| formula | symmetry | case | method | remark | result | lab value |
|---|---|---|---|---|---|---|
| MoWPt4Pd4 | P2/m | 1 + 1 superlattice | WC | - | D(E) averaged from about 0.4 eV below to about 0.4 eV above E<sub>F</sub> 0.791 states/eV per atom | - |
| L10 CoNi | P4/mmm, No. 123 | 1/1 SL | HSEsol | - | D(E) averaged from about 0.4 eV below to about 0.4 eV above E<sub>F</sub> 0.344 states/eV per atom; spin polarization near the Fermi level -44.26 %; highest spin magnetic moment among all atomic sites 2.007 μB | CoNi (Fm-3m): ordered moment 1.8 μB (for Co, neutron diffraction) |
| tetragonal MnPtNi<sub>2</sub> | I-4m2, No. 119 | - | LDA | not the ground state | D(E) averaged from about 0.4 eV below to about 0.4 eV above E<sub>F</sub> 1.606 states/eV per atom; spin polarization near the Fermi level 26.17 %; highest spin magnetic moment among all atomic sites 3.111 μB | - |
| B19 WIr | Pmma | - | LDA | - | D(E) averaged from about 0.4 eV below to about 0.4 eV above E<sub>F</sub> 0.641 states/eV per atom | - |
| A15 V3Sn | Pm-3n | - | PBEsol | - | D(E) averaged from about 0.4 eV below to about 0.4 eV above E<sub>F</sub> 1.377 states/eV per atom | - |
| ZrScAl | P3m1 | 2 + 2 superlattice | PBEsol | - | D(E) averaged from about 0.4 eV below to about 0.4 eV above E<sub>F</sub> 1.095 states/eV per atom | - |
| MnCo2Ge | Fm-3m | - | PBEsol+SOC | - | D(E) averaged from about 0.4 eV below to about 0.4 eV above E<sub>F</sub> 0.409 states/eV per atom; highest spin magnetic moment among all atomic sites 2.993 μB; maximum absolute local orbital moment 0.028 μB | ordered moment 3.6 μB (L21, for Mn) |
| orthorhombic Y<sub>4</sub>AlGaSn<sub>4</sub> | Pmmn, No. 59 | 2/2 SL | HSE06 | - | D(E) averaged from about 0.4 eV below to about 0.4 eV above E<sub>F</sub> 0.391 states/eV per atom | - |
| trigonal TiMoS<sub>2</sub>TeSe | P3m1, No. 156 | 2/2 SL | LDA | - | D(E) averaged from about 0.4 eV below to about 0.4 eV above E<sub>F</sub> 0.435 states/eV per atom | - |
| CuPt-type PtAg | - | - | MS2 | - | D(E) averaged from about 0.4 eV below to about 0.4 eV above E<sub>F</sub> 0.427 states/eV per atom | - |
| tetragonal BaSr<sub>3</sub>In<sub>4</sub>As<sub>2</sub>P<sub>2</sub> | I4mm, No. 107 | 1/1 SL | r2SCAN | - | D(E) averaged from about 0.4 eV below to about 0.4 eV above E<sub>F</sub> 0.267 states/eV per atom | - |
| monoclinic NbMoIr<sub>2</sub>Co<sub>4</sub> | Pm, No. 6 | 1/1 SL | MS2 | - | D(E) averaged from about 0.4 eV below to about 0.4 eV above E<sub>F</sub> 0.807 states/eV per atom | - |